DFT results

| compound | symmetry | functional | intrinsic resistivity at 300 K [μΩ·cm] |
|---|---|---|---|
| Ti5HgB8 | P-6m2 | DFT (PBEsol) | 10.8 |